Within GGA-PBEsol, the (22-43) twin boundary in WC-type TaN (remark: not checked against measurements) is found to have a GB energy of 3.470 J/m².

Within GGA-PBEsol, the Σ41 (910)[001] symmetric tilt grain boundary in fcc Al (remark: the same calculation in r2SCAN missed its lab check; may depend on the cell's size) is found to have a GB energy of 0.492 J/m².

the β-Sn symmetric tilt GB (rotation axis [010], GB plane (201)) was studied in GGA-PBEsol (remark: the same calculation in r2SCAN missed its lab check; a lower structure may exist; may depend on the cell's size; the boundary is a wide layer; sensitive to the k-points), where its GB energy equals 0.220 J/m².

Within r²SCAN, the asymmetric 55.9° tilt grain boundary about [110], (-1 1 11)/(-7 7 5) in CsCl-type NiAl (remark: not checked against measurements) is found to have a GB energy of 1.08 J/m².

Within RPBE, symmetric [1-100] tilt GB on the (11-25) plane in hcp Ti (remark: the same calculation in r2SCAN missed its lab check; a lower structure may exist; may depend on the cell's size; the boundary is a wide layer) is found to have a GB energy of 0.655 J/m².

an hcp Ru bicrystal interface, asymmetric 70° grain boundary, plane pair (10 -6 -4 1)/(8 -6 -2 -9) was studied in GGA-PBEsol (remark: not checked against measurements), where its GB energy equals 2.35 J/m².

Within RPBE, the Σ33(714)[11-2] symmetric tilt boundary in a bcc W bicrystal (remark: the same calculation in r2SCAN missed its lab check) is found to have a GB energy of 2.593 J/m².

Within r²SCAN, the (11-21) twin boundary of MoP with the WC structure (remark: not checked against measurements) is found to have a GB energy of 1.093 J/m² and an excess volume per area, ΔV/A of 0.07 Å.

Within GGA-PBEsol, the (123) twin boundary in C54 TiSi2 (with a the shortest axis and c the longest) (remark: not checked against measurements; a lower structure may exist) is found to have a GB energy of 1.654 J/m².

the (323) twin boundary in C11b MoSi2 was studied in RPBE (remark: not checked against measurements), where its GB energy equals 1.460 J/m².

the asymmetric 54.0° grain boundary (-2 -11 8)/(-4 -1 2) (Σ63) in fcc Rh was studied in RPBE (remark: not checked against measurements), where its GB energy equals 1.45 J/m².

the Σ9 [1-10] (111)/(-1-15) ATGB in fcc Ir was studied in RPBE (remark: the same calculation in r2SCAN missed its lab check), where its GB energy equals 1.362 J/m².

high-angle Σ5 (310)[001] symmetric tilt GB of fcc Au was studied in GGA-PBEsol (remark: the same calculation in r2SCAN missed its lab check), where its GB energy equals 0.541 J/m².

the Σ7 (321)[-111] symmetric tilt grain boundary in bcc Nb was studied in r²SCAN (remark: this method missed its lab check), where its GB energy equals 1.003 J/m² and its excess volume per area, ΔV/A equals 0.10 Å.

Within GGA-PBEsol, the Σ19 (116)[1-10] symmetrical tilt grain boundary in body-centered cubic molybdenum (remark: the same calculation in r2SCAN missed its lab check) is found to have a GB energy of 2.120 J/m².

Within r²SCAN, the Σ19 (116)[1-10] symmetric tilt grain boundary in bcc Ta (remark: this method missed its lab check) is found to have a GB energy of 1.442 J/m² and an excess volume per area, ΔV/A of 0.07 Å.